YIn2SnSe4 in P2/m / r2SCAN+rVV10 / mean Bader charge (Y) 1.92 e / mean Bader charge (In) 0.76 e / mean Bader charge (Sn) 0.90 e / mean Bader charge (Se) -1.09 e
DyNi10Si2 in No. 129 / DFT (r2SCAN) / net moment without 4f moments 0.00 μB per formula unit
CsAgNiF5 in No. 74 / r2SCAN+U / other spins edge below the valence band top 0.11 eV / other spins edge above the conduction band bottom 3.21 eV
Nd2W2O7(TeO3)2 in No. 2 / DFT (r2SCAN) / hole mass (at 25° from [101]) 3.5 m_e / hole mass (at 13° from [11−1]) 5.2 m_e / hole mass (at 21° from b) 6.3 m_e
Nb3SiN in No. 63 / DFT (r2SCAN) / plasma frequency 3.44 eV / rms Fermi velocity 4.24 ×10⁵ m/s / resistivity times mean free path 19.0 ×10⁻¹⁶ Ω m² / lowest plasma frequency 2.37 eV / highest plasma frequency 4.63 eV / resistivity times mean free path along best axis 11.7 ×10⁻¹⁶ Ω m²
GeWO4 in C2/c / r2SCAN+U / mean Bader basin volume (Ge) 14.3 Å³ / mean Bader basin volume (W) 9.1 Å³ / mean Bader basin volume (O) 13.3 Å³
YSc2ZrN4 in No. 160 / DFT (r2SCAN) / plasma frequency 4.23 eV / rms Fermi velocity 7.45 ×10⁵ m/s / resistivity times mean free path 20.8 ×10⁻¹⁶ Ω m² / lowest plasma frequency 2.94 eV / highest plasma frequency 4.75 eV / resistivity times mean free path along best axis 16.8 ×10⁻¹⁶ Ω m²
Ba4Ga3Si in No. 25 / DFT (r2SCAN) / formation energy -0.5 eV/atom